Computed values

[rev-vdW-DF2] Zr3Te2 (I4/mmm), +3% biaxial strain in the (001) plane: DOS within ~0.2 eV of E_F = 0.615 states/eV per atom, ΔE vs. the undeformed cell = 24.88 meV per atom, average in-plane stress (σ_xx + σ_yy)/2 (tensile > 0) = 5.220 GPa
[DFT (LDA)] CoPt2Pd2 (I4/mmm), at 15 GPa: DOS within ~0.2 eV of E_F = 1.283 states/eV per atom, spin polarization near E_F = -7.07 %, largest on-site spin moment = 1.889 μ_B
[DFT-PBEsol] L12 FePd3, at 2.5 GPa: DOS within ~0.2 eV of E_F = 0.891 states/eV per atom, spin polarization near E_F = -51.73 %, largest on-site spin moment = 3.310 μ_B [expt.: FePd3 (Cu3Au type, Pm-3m) at ambient pressure: ordered moment 2.73 μB (for Fe, 300 K, neutron diffraction and magnetization)]
[DFT (r2SCAN)] Sc2IrAgAl4 (Amm2), -1.5% biaxial strain in the (010) plane, other dimensions held: DOS within ~0.2 eV of E_F = 0.414 states/eV per atom, ΔE vs. the undeformed cell = 6.579 meV per atom, average in-plane stress (σ_xx + σ_yy)/2 (tensile > 0) = -4.032 GPa
[hybrid DFT (HSE06)] NiPtBi3 (P21/m), at 2 GPa: DOS within ~0.2 eV of E_F = 0.400 states/eV per atom
[DFT (r2SCAN)] Ag3SiTe4 (I-42m), on the lattice of Cu3SiTe4: DOS within ~0.2 eV of E_F = 0.472 states/eV per atom
[DFT-PBEsol] V2GaGe (P63/mmc) (remark: doubtful): DOS within ~0.2 eV of E_F = 0.869 states/eV per atom
[HSE03] Sc3Cu4 (I4/mmm): DOS within ~0.2 eV of E_F = 0.434 states/eV per atom, spin polarization near E_F = 22.26 %, largest on-site spin moment = 0.327 μ_B
[DFT-PBEsol] BaIn3 (Pm-3m): DOS within ~0.2 eV of E_F = 0.622 states/eV per atom, Hill-averaged shear modulus G_H = 23.26 GPa, modulus of elasticity (Hill average) = 57.58 GPa, single-crystal elastic constant C11 = 61.73 GPa, single-crystal elastic constant C12 = 24.05 GPa, single-crystal elastic constant C44 = 26.78 GPa
[rSCAN] V5Mo3 (P4/mmm): DOS within ~0.2 eV of E_F = 1.038 states/eV per atom
[MS-PBEl] IrNi5 (C2/m), +1.6% uniaxial strain along [001]: DOS within ~0.2 eV of E_F = 1.236 states/eV per atom, spin polarization near E_F = -47.47 %, largest on-site spin moment = 0.828 μ_B
[HSE12s] Zn2InSb2 (I4/mmm): DOS within ~0.2 eV of E_F = 0.299 states/eV per atom